First-principles data

| crystal | space group | system | functional | remark | result |
|---|---|---|---|---|---|
| Al3 Pd1 Si2 Y3 | - | thin (10-10)-oriented layer, ~12 Å thick, indexed on the ordered crystal's axes, outermost Y replaced by La | PBEsol | - | density of states within about 0.2 eV of the Fermi energy 0.322 states/eV per atom |
| NdCo2B2 | I4/mmm | (100) surface, 3.5 Å film | PBEsol | - | density of states within about 0.2 eV of the Fermi energy 1.858 states/eV per atom; spin polarization ratio near the Fermi energy 33.35 %; maximum site-projected spin moment 3.120 Bohr magnetons |
| MgHf2Pt4Zn | R-3m | (10-10) surface, 6.5 Å film | PBEsol | - | density of states within about 0.2 eV of the Fermi energy 0.500 states/eV per atom |
| Al2 Cu1 Ni1 | #225 | - | r2SCAN+rVV10 | - | density of states within about 0.2 eV of the Fermi energy 0.219 states/eV per atom; mean Fermi velocity ⟨vF⟩ 10.53 10⁵ m/s |
| Ga1 Mg1 Pd1 (10-10) | #189 | d_slab = 14.9 Å | HSEsol | - | density of states within about 0.2 eV of the Fermi energy 0.278 states/eV per atom |
| B2 Co1 La1 Ru1 (100) | #119 | d_slab = 11.3 Å | BLYP | - | density of states within about 0.2 eV of the Fermi energy 0.549 states/eV per atom |
| Mo3GeSi5 | Imm2 | (010) surface, 19.3 Å film | PBEsol | - | density of states within about 0.2 eV of the Fermi energy 0.342 states/eV per atom |
| Cu2 Nb1 (10-10) | #191 | d_slab = 11.0 Å | N12 | - | density of states within about 0.2 eV of the Fermi energy 0.705 states/eV per atom |
| As2 La1 Zn2 | - | thin (10-11)-oriented layer, ~10 Å thick, indexed on the ordered crystal's axes, outermost Zn replaced by Ga | WC | - | density of states within about 0.2 eV of the Fermi energy 0.246 states/eV per atom |
| Fe1 Pt2 (001) | #141 | d_slab = 23.0 Å | HSE06 | doubtful: the cells may be in different spin or electronic states, so their differences needn't come from the stated change | density of states within about 0.2 eV of the Fermi energy 0.350 states/eV per atom; spin polarization ratio near the Fermi energy -18.24 %; maximum site-projected spin moment 3.778 Bohr magnetons |
| Au2 Ta3 (001) | #139 | d_slab = 15.2 Å | PBEsol | - | density of states within about 0.2 eV of the Fermi energy 0.745 states/eV per atom |
| Se8 Sn3 Zr1 | #10 | free-standing 2D crystal, 1 monolayer | rVV10 | - | density of states within about 0.2 eV of the Fermi energy 0.141 states/eV per atom |
| Hf2 In3 Zr1 (010) | #65 | d_slab = 19.7 Å | r2SCAN | doubtful | density of states within about 0.2 eV of the Fermi energy 0.613 states/eV per atom |
| Fe1 Zr3 (110) | #123 | d_slab = 9.0 Å | PBEsol | - | density of states within about 0.2 eV of the Fermi energy 1.152 states/eV per atom; spin polarization ratio near the Fermi energy 1.40 % |
| Mg6MnGa2 | - | (10-10) film, about 14 Å thick (on the ordered crystal's own axes), with Al for the outermost Ga | BEEF-vdW | - | density of states within about 0.2 eV of the Fermi energy 0.625 states/eV per atom; spin polarization ratio near the Fermi energy -38.27 %; maximum site-projected spin moment 3.375 Bohr magnetons |
| C1 Hf4 N3 (10-10) | #164 | d_slab = 10.9 Å | vdW-DF2 | - | density of states within about 0.2 eV of the Fermi energy 0.314 states/eV per atom |
| Au1 In1 Pd2 Sn2 (10-10) | #164 | d_slab = 11.9 Å | r2SCAN+SOC | - | density of states within about 0.2 eV of the Fermi energy 0.381 states/eV per atom |
| Al6 Cu1 La2 Si4 (10-11) | #166 | d_slab = 3.6 Å | r2SCAN | - | density of states within about 0.2 eV of the Fermi energy 0.491 states/eV per atom |
| Al1 Ca1 Ga2 Mg1 | - | thin (100)-oriented layer, ca. 11 Å thick, outermost aluminum exchanged for tin | LDA | - | density of states within about 0.2 eV of the Fermi energy 0.420 states/eV per atom |
| Ti2Sn | Cmcm | (001) surface, 6.6 Å film | r2SCAN | - | density of states within about 0.2 eV of the Fermi energy 1.694 states/eV per atom |
| Co2Al5 | R-3m | (11-20) surface, 6.9 Å film | BEEF-vdW | - | density of states within about 0.2 eV of the Fermi energy 0.667 states/eV per atom; spin polarization ratio near the Fermi energy -28.11 %; maximum site-projected spin moment 1.227 Bohr magnetons |
| Pt4 Rh3 Ru2 | #12 | - | optB88-vdW | - | density of states within about 0.2 eV of the Fermi energy 1.275 states/eV per atom |
| Cu2Ge | P4/nmm | (100) surface, 9.2 Å film | HSE06 | - | density of states within about 0.2 eV of the Fermi energy 0.394 states/eV per atom |
| Pt | - | (10-10) film, about 10 Å thick, with Ag for the outermost Pt | PBEsol | - | density of states within about 0.2 eV of the Fermi energy 0.779 states/eV per atom |
| Mg2HfZn3 | - | (101) film, about 12 Å thick ({310} on the underlying cubic axes), with Ca for the outermost Mg | HSE12+SOC | - | density of states within about 0.2 eV of the Fermi energy 0.394 states/eV per atom |
| Nb2 Pd1 Si2 (100) | #127 | d_slab = 9.6 Å | vdW-DF2 | - | density of states within about 0.2 eV of the Fermi energy 0.853 states/eV per atom |
| Ir1 Nb1 | - | thin (001)-oriented layer, thickness: approx. 10 Å | r2SCAN | doubtful | density of states within about 0.2 eV of the Fermi energy 0.606 states/eV per atom |
| nickel germanide | - | thin (10-10)-oriented layer, ca. 10 Å thick, outermost nickel exchanged for cobalt | LDA | - | density of states within about 0.2 eV of the Fermi energy 0.753 states/eV per atom |
| Al3 Ru1 Sc3 Sn2 | #189 | - | r2SCAN | - | density of states within about 0.2 eV of the Fermi energy 0.273 states/eV per atom |
| Au2 Cu1 Sc3 (110) | #123 | d_slab = 11.7 Å | HSE12s | - | density of states within about 0.2 eV of the Fermi energy 0.577 states/eV per atom |
| VPt3Zn2 | - | (110) film, about 8 Å thick ({110} on the underlying tetragonal axes), with Au for the outermost Pt | r2SCAN | - | density of states within about 0.2 eV of the Fermi energy 0.564 states/eV per atom; spin polarization ratio near the Fermi energy 21.59 %; maximum site-projected spin moment 2.482 Bohr magnetons |
| Ag4 Mg1 Pd5 (101) | #123 | d_slab = 12.3 Å | HISS | - | density of states within about 0.2 eV of the Fermi energy 0.167 states/eV per atom |